Calculated properties

* Ti3InN (space group C2/m): DFT-PBEsol bulk elastic modulus 143 GPa
* Mg₂Rh₃Ge₂ (10-11) (space group R-3m), 3.6-Å-thick slab: DFT-PBEsol DOS near EF (about ±0.2 eV) 0.719 states/eV per atom